DFT results

compound  symmetry  system  functional  result
TiAg  Pmma  -  EAM (force field)  lowest optical phonon at the zone centre (negative if imaginary) 65.45 cm⁻¹
V₂WTa₂  R3̄m, No. 166  -  SevenNet-l3i5 (machine-learned potential)  lowest optical phonon at the zone centre (negative if imaginary) 102.9 cm⁻¹
La₂Au₃Cu  Pmm2, No. 25  -  DFT-PBEsol  lowest optical phonon at the zone centre (negative if imaginary) 46.90 cm⁻¹
Co₃PtSi₄  R3, No. 146  -  PET-OMat-S (machine-learned potential)  lowest optical phonon at the zone centre (negative if imaginary) 99.38 cm⁻¹
V₅Al  Cmmm, No. 65  at 5 GPa  PET-OMat-S (machine-learned potential)  lowest optical phonon at the zone centre (negative if imaginary) 148.4 cm⁻¹
Ba₂AgP  R3m, No. 160  -  DFT-PBEsol  lowest optical phonon at the zone centre (negative if imaginary) 57.64 cm⁻¹
V₂CGa  R3̄m, No. 166  -  SevenNet-0 (machine-learned potential)  lowest optical phonon at the zone centre (negative if imaginary) 105.0 cm⁻¹
TaNb₂Cr₂Mo  Cmmm, No. 65  +2.4% (010) biaxial strain  DFT-HSE06  lowest optical phonon at the zone centre (negative if imaginary) 75.22 cm⁻¹
SrMgO2  P3121  on the lattice of BaMgO2  DFT-HSE06  lowest optical phonon at the zone centre (negative if imaginary) 57.75 cm⁻¹
HfMo2CN2  I4mm  -  DFT-PBEsol  lowest optical phonon at the zone centre (negative if imaginary) -164.4 cm⁻¹
SnGeSi  C2/m  -2.4% biaxial strain in the (100) plane  DFT-PBEsol  lowest optical phonon at the zone centre (negative if imaginary) 48.89 cm⁻¹
Y4RuCu3  P4/mmm  -  DFT-PBEsol  lowest optical phonon at the zone centre (negative if imaginary) 55.13 cm⁻¹; resistivity from phonons at 300 K (in the basal plane) 20.14 μΩ cm; resistivity from phonons at 300 K (along c) 24.95 μΩ cm; electron-phonon coupling constant λ 0.346; electrons' mean free path at 300 K 6.667 nm